Computed values

compound, space group, system, method, remark, result
Zr-Co-Pt compound ZrCoPt₂, -, "film with its surfaces parallel to the (100) planes, about 8 Å thick ({110} on the underlying tetragonal axes), with Ni for the outermost Co", PBEsol+DMFT, -, largest lasting magnetic moment of any d shell in the paramagnetic regime 0.531 μB; max. instantaneous d moment 1.529 μB; quasiparticle mass enhancement 1/Z 1.503
H2MnSeO5, C2/c, "Bi substituting for Mn, 1 in 4", PBEsol+DMFT, not the ground state, largest lasting magnetic moment of any d shell in the paramagnetic regime 4.851 μB; max. instantaneous d moment 4.866 μB
monoclinic Fe-Pt-Pd compound Fe₄Pt₃Pd₂ (001), "C2/m, #12", 7.7 Å film, PBEsol+DMFT, -, largest lasting magnetic moment of any d shell in the paramagnetic regime 2.992 μB; max. instantaneous d moment 3.104 μB
monoclinic TiSi₃C₄ (010), "Cm, #8", 4.7 Å film, PBEsol+DMFT, -, largest lasting magnetic moment of any d shell in the paramagnetic regime 0.029 μB; max. instantaneous d moment 1.451 μB
tetragonal Ru-Fe-Ga compound Ru₃FeGa₂, "P4/mmm, #123", -, PBEsol+DMFT, -, largest lasting magnetic moment of any d shell in the paramagnetic regime 2.368 μB; max. instantaneous d moment 2.667 μB
monoclinic iron titanium silicide (FeTi₂Si₂), "C2/m, #12", "(010) slab, 3.7 Å film", PBEsol+DMFT, -, largest lasting magnetic moment of any d shell in the paramagnetic regime 0.331 μB; max. instantaneous d moment 1.788 μB; quasiparticle mass enhancement 1/Z 1.262
YFeC, P42/mmc, "neutral C vacancy, 24-atom cell", PBEsol+DMFT, -, largest lasting magnetic moment of any d shell in the paramagnetic regime 2.394 μB; max. instantaneous d moment 2.642 μB
hexagonal silver copper iron oxide (AgCuFe₂O₄), "P6̄m2, #187", -, PBEsol+DMFT, -, largest lasting magnetic moment of any d shell in the paramagnetic regime 4.734 μB; max. instantaneous d moment 4.758 μB
trigonal tungsten molybdenum vanadium telluride (W₂MoVTe₈), "P3m1, #156", "Sb_Te defect (site 3 of 8), 1 in 24", PBEsol+DMFT, -, largest lasting magnetic moment of any d shell in the paramagnetic regime 1.049 μB; max. instantaneous d moment 2.138 μB
monoclinic vanadium phosphide (VP₄), "C2/c, #15", "(001) slab, 10.8 Å film", PBEsol+DMFT, -, largest lasting magnetic moment of any d shell in the paramagnetic regime 1.045 μB; max. instantaneous d moment 2.108 μB; quasiparticle mass enhancement 1/Z 1.960
Fe5Al2, R-3m, "(0001) surface, 11.6 Å film", PBEsol+DMFT, -, largest lasting magnetic moment of any d shell in the paramagnetic regime 2.388 μB; max. instantaneous d moment 2.614 μB
monoclinic Tl₄Cr₂F₂I₃Cl₃, "C2, #5", -, PBEsol+DMFT, -, largest lasting magnetic moment of any d shell in the paramagnetic regime 3.946 μB; max. instantaneous d moment 3.987 μB
tetragonal Pt-Ni-Zn compound Pt₂NiZn, "I4/mmm, #139", -, PBEsol+DMFT, -, largest lasting magnetic moment of any d shell in the paramagnetic regime 0.490 μB; max. instantaneous d moment 1.038 μB; quasiparticle mass enhancement 1/Z 1.970
rhombohedral potassium ruthenium oxide (KRuO₃), "R3̄m, #166", "Ir_Ru defect, 1 in 8", PBEsol+DMFT, -, largest lasting magnetic moment of any d shell in the paramagnetic regime 0.273 μB; max. instantaneous d moment 1.605 μB
B2 MnPd, "Pm3̄m, #221", "Bi_Mn defect, 1 in 16", PBEsol+DMFT, -, largest lasting magnetic moment of any d shell in the paramagnetic regime 3.941 μB; max. instantaneous d moment 4.022 μB
tetragonal W-Ni-Zn compound WNi₁₂Zn₃, "P4/mmm, #123", "Co_Ni defect (site 4 of 5), 8.33% Co", PBEsol+DMFT, -, largest lasting magnetic moment of any d shell in the paramagnetic regime 0.302 μB; max. instantaneous d moment 1.465 μB
cubic perovskite BaMoO₃, "Pm3̄m, #221", "Cs_Ba defect, 1 in 8", PBEsol+DMFT, -, largest lasting magnetic moment of any d shell in the paramagnetic regime 0.429 μB; max. instantaneous d moment 1.763 μB
tetragonal zirconium molybdenum oxide (ZrMoO₄), "I4₁/amd, #141", "(110) slab, 7.0 Å film", PBEsol+DMFT, -, largest lasting magnetic moment of any d shell in the paramagnetic regime 1.834 μB; max. instantaneous d moment 2.172 μB
hexagonal Sc-Ti-Ir compound ScTiIr (101̄0), "P6̄2m, #189", 3.8 Å film, PBEsol+DMFT, -, largest lasting magnetic moment of any d shell in the paramagnetic regime 0.447 μB; max. instantaneous d moment 1.668 μB; quasiparticle mass enhancement 1/Z 1.264
monoclinic barium calcium iron nitride (BaCaFeN₂), "C2/m, #12", -, PBEsol+DMFT, not the ground state, largest lasting magnetic moment of any d shell in the paramagnetic regime 2.822 μB; max. instantaneous d moment 3.033 μB
cubic titanium gallium carbide (Ti₆Ga₂C), "Fm3̄m, #225", "(111) slab, 14.0 Å film", PBEsol+DMFT, -, largest lasting magnetic moment of any d shell in the paramagnetic regime 0.358 μB; max. instantaneous d moment 1.640 μB; quasiparticle mass enhancement 1/Z 1.262
rhombohedral cobalt antimonide (Co₂Sb₃), "R3̄c, #167", "(101̄1) slab, 5.2 Å film", PBEsol+DMFT, -, largest lasting magnetic moment of any d shell in the paramagnetic regime 0.531 μB; max. instantaneous d moment 1.474 μB; quasiparticle mass enhancement 1/Z 1.642
tetragonal silver copper vanadium telluride (Ag₂CuVTe₄), "P4̄2m, #111", -, PBEsol+DMFT, -, largest lasting magnetic moment of any d shell in the paramagnetic regime 0.124 μB; max. instantaneous d moment 1.871 μB
orthorhombic calcium vanadium nitride (Ca₃VN₃), "Cmcm, #63", "Cr_V defect, 1 in 4", PBEsol+DMFT, -, largest lasting magnetic moment of any d shell in the paramagnetic regime 1.015 μB; max. instantaneous d moment 1.826 μB